Calculated properties

formula  symmetry  theory  result
UCoKN3  P21/m, #11  r2SCAN  cell volume per atom 17 Å3/atom
FeCrB2  Amm2, #38  r2SCAN  average QTAIM charge of Cr 0.92 e; average QTAIM charge of Fe 0.46 e; average QTAIM charge of B -0.69 e
CsBS2  R-3c, #167  r²SCAN+rVV10  calculated minimum direct band gap 3.13 eV
Rb2AuSb  Cmcm  r²SCAN+rVV10  number of 4p electrons per rubidium atom in filled states 6.0; mean energy of the filled rubidium 4p states measured from the valence band edge -12.14 eV; number of 5d electrons per gold atom in filled states 9.8; mean energy of the filled gold 5d states measured from the valence band edge -3.66 eV; number of 5s electrons per antimony atom in filled states 1.7; mean energy of the filled antimony 5s states measured from the valence band edge -8.44 eV
C13H20Cl2N2Ru  Cc  r²SCAN+rVV10  electron density-of-states effective mass 7.0 m₀; effective density of states in the conduction band at 300 K 4.6e+20 cm^-3; spacing of the two lowest CBs 0.03 eV; effective mass of holes 12 m₀; density of states effective mass of holes 13 m₀; effective valence band density of states (300 K) 1.2e+21 cm^-3
TaNa2KO4  I-42m, #121  r2SCAN  cell volume per atom 16 Å3/atom
C4H32N2O20P4Zn  P-1, #2  r²SCAN+rVV10  hole effective mass at 5° from the b axis 11 m₀; mh at 8° to the (100) plane normal 29 m₀
C8H14CuN4O6  P21, #4  r²SCAN+rVV10  net magnetization 0.0 μB per atom